Simulation summary

According to harmonic transition-state theory on RPBE//rev-vdW-DF2, C54-TiSi2(111), Si-terminated: cyclo[CH2CH2CH2CH2CH2CH2]* → cyclo[CH2CH2CH2CH2CH2CH]* + H* has a base-10 logarithm of the per-site reverse rate constant in s⁻¹ at 300 °C and unit coverages of 2.0 and a log10 of the reactive sticking probability at 300 °C of -19.7.